We ran optB88-vdW//r2SCAN+rVV10 on a full inhibitor layer of pinacolborane (bound by HBpin → BC6H12O2* + ½ H2) on bare Mo(110) slab (1.54 nm² cell, 2.6 molecules per nm²) (remark: r2SCAN+rVV10 missed its lab check on layers' densities and losses) and found that its mean reaction energy per molecule is -1.53 eV.
We ran optB88-vdW//r2SCAN+rVV10 on a full inhibitor layer of benzaldehyde (bound by benzaldehyde → benzaldehyde*) on bare TiN(100) (1.78 nm² cell, 2.2 molecules per nm²) (remark: r2SCAN+rVV10 missed its lab check on layers' densities and losses; some of the full layer's molecules are radicals) and found that its mean reaction energy per molecule is -1.93 eV.
We ran r2SCAN+rVV10 on a full inhibitor layer of ethanol (bound by EtOH + OH* → C2H5O* + H2O) on wurtzite-type CoO(0001) surface with a bridging OH coverage of 5.7 nm⁻² (model of the native oxide of Co) (1.40 nm² cell, 5.7 molecules per nm²) (remark: this method missed its lab check on layers' densities and losses) and found that its mean reaction energy per molecule is -0.06 eV.
When a full inhibitor layer of (dimethylamino)dimethyl(3,3,3-trifluoropropyl)silane (bound by SiMe2(C2H4CF3)(NMe2) → SiC6H13NF3* + CH3*) on bare W(110) slab (1.48 nm² cell, 1.3 molecules per nm²) is calculated with rev-vdW-DF2//r2SCAN+rVV10 (remark: r2SCAN+rVV10 missed its lab check on layers' densities and losses; this form may be reached only by further steps), the mean reaction energy per molecule is -2.46 eV.
We ran optB88-vdW//r2SCAN+rVV10 on a full inhibitor layer of butylsilane (bound by SiH3(nBu) + H* → SiC4H11* + H2) on amorphous HfO<sub>2</sub> surface with an OH density of 6.7 nm⁻² (1.19 nm² cell, 4.2 molecules per nm²) (remark: r2SCAN+rVV10 missed its lab check on layers' densities and losses; one patch of a glass that a learned potential made; this layer may not form) and found that its mean reaction energy per molecule is -1.46 eV.